RPBE predicts that a single Mo adatom on Pb-substituted Cu(100) (Pb in 1/4 of the top layer) (remark: not checked against measurements; the adatom is metastable, as it's lower once it enters or rearranges the surface; it may sink or react before it hops; functionals disagree on its spin; the added element's arrangement is assumed) has a hopping diffusion barrier in the easiest direction of 0.377 eV and a barrier for exchange with a surface atom of 0.332 eV. RPBE gives one Mo adatom on 0.25 ML O/Ru(0001) (remark: not checked against measurements; a lower site may have been missed; the adatom is metastable, as it's lower once it enters or rearranges the surface; it may sink or react before it hops; the added element's arrangement is assumed) a hopping diffusion barrier in the easiest direction of 1.326 eV. DFT (PBEsol) gives one W adatom on pseudomorphic 2 ML W/Mo(110) (remark: not checked against measurements; the added element's arrangement is assumed) a hopping diffusion barrier in the easiest direction of 0.942 eV.